monoclinic HfO$_{2}$($\bar{1}$11) after chlorination, with terminal and bridging Cl densities of 2.3 and 6.9 per nm², one impact of a neutral 15 eV Ar atom, incident along the normal, aimed at a point 0.1 Å from the highest atom, which is Cl, on a line that passes 0.07 Å from Cl 2.1 Å above the top and 0.70 Å from Hf 0.2 Å below the top, slab at 0 K; r2SCAN molecular dynamics (remark: the total energy wasn't well conserved; one trajectory, not a mean); maximum recoil energy E$_{r}$,max of O slab atoms: 0.48 eV; maximum recoil energy E$_{r}$,max of Hf slab atoms: 3.85 eV; maximum recoil energy E$_{r}$,max of Cl slab atoms: 7.39 eV